First-principles data

GLLB-SC run on ordered Cd0.5Zn0.5Se0.25Te0.75 (Pmm2) finished: hole effective mass (harmonic mean over directions) = 0.199 m0
GGA-PBEsol run on ordered In0.25Ga0.25Al0.5N (Pm), superlattice with a 1 + 1 repeat finished: mean Ga–neighbor distance (4 nearest neighbors) = 1.985 Å, mean In–neighbor distance (4 nearest neighbors) = 2.116 Å
GGA-PBE run on Ni2BC (Pmma), 1 + 1 superlattice (remark: doubtful: it includes the strain energy of another functional's geometry) finished: E_form = 0.30 eV atom⁻¹
GGA-PBE run on Bi2SeTe2, 2D sheet (remark: doubtful) finished: valence band maximum below the vacuum level = 5.88 eV
GGA-PBEsol run on GeRu2Zn (P4/mmm) finished: E_form = -0.13 eV atom⁻¹
PBE+D3(BJ) run on BiSbSeTe2, sheet, two layers, parallel, Te over Te (remark: doubtful) finished: CBM depth below vacuum = 4.35 eV
PET-MAD-S 1.6 (machine-learned potential) run on C2Ge2NbSiSn2 (P3m1), superlattice with a 1 + 1 repeat finished: E_form = 0.50 eV atom⁻¹
r²SCAN+D3(BJ) run on ordered In0.5Ga0.5Se, 2D sheet, 180°-twisted bilayer, Se-on-In stacking (remark: doubtful) finished: CBM depth below vacuum = 4.64 eV
GGA-PBEsol run on LaBiTe2F2 (P3m1), 2 + 2 superlattice finished: hole effective mass (harmonic mean over directions) = 0.822 m0
PBE+D3(BJ) run on ordered Na0.5Li0.5Te (P3m1) finished: calculated bandgap energy = 0.00 eV
PET-OMat-S (machine-learned potential) run on ordered Ta2Mo0.5W0.5Co (P4/nmm), superlattice with a 2 + 2 repeat finished: bulk modulus = 203 GPa
PET-OMat-S (machine-learned potential) run on Co3Ni3Ru2 (P-4m2) finished: bulk modulus = 172 GPa
PET-MAD-S 1.6+D3(BJ) (machine-learned potential) run on Hf2N2IBr, sheet, two layers, turned 180°, I over N finished: bilayer E_bind per unit area = 0.337 J m⁻²
EAM (force field) run on CuFeNi2 (P2/m) finished: VRH shear modulus G = 64.57 GPa, Hill Young's modulus E_H = 168.5 GPa, highest zone-center phonon frequency of the computed cell = 306.5 cm-1, Poisson's ratio (Hill) = 0.305, polycrystalline longitudinal elastic wave velocity v_l = 5.145 km/s, S-wave velocity of the polycrystalline material = 2.727 km/s
GGA-PBEsol run on CuInNiSb (Pm), superlattice with a 1 + 1 repeat finished: density of electronic states g(E) within roughly 0.4 eV on either side of the Fermi level = 0.448 states/eV per atom
r²SCAN run on HfSnGeSiO8 (Cmm2), 1 + 1 superlattice finished: electron effective mass = 0.36 m0